First-principles data

Within DFT-r2SCAN, Rh₃F₄ [R3̄] (remark: the magnetic order is undecided) is found to have a magnetic moment of 0.14 μB/atom. KBaZnInO4 [I-4] was studied in r²SCANh, where its magnetic moment equals 0.00 μB/atom. Fe₃GaO₆ [R32] was studied in r²SCAN+U, where its magnetic moment equals 0.00 μB/atom. Within r²SCAN+rVV10, MnCoAsF [P4/nmm] (remark: the magnetic order is undecided) is found to have a magnetic moment of 0.00 μB/atom. YRhS3 [Pnma] was studied in r²SCAN+rVV10, where its magnetic moment equals 0.00 μB/atom. Within r²SCAN+rVV10, Ru₂Si₂O₉ [P1] is found to have a magnetic moment of 0.00 μB/atom. MnNiP [P-62m] was studied in DFT-r2SCAN, where its magnetic moment equals 0.00 μB/atom. Ba₂ScCrN₄ [Pca2₁] was studied in DFT-r2SCAN, where its magnetic moment equals 0.12 μB/atom. Within r²SCAN+rVV10, Y₂ZrGeTe₆ [C2/m] is found to have a magnetic moment of 0.00 μB/atom. Re₃Tc₅OsGe [Pmn2₁] was studied in DFT-r2SCAN, where its magnetic moment equals 0.00 μB/atom. Within DFT-r2SCAN, Ba₂Al₂Te₅ [C2/c] is found to have a magnetic moment of 0.00 μB/atom. NiZn₃ [Pm3̄m] was studied in DFT-r2SCAN, where its magnetic moment equals 0.00 μB/atom.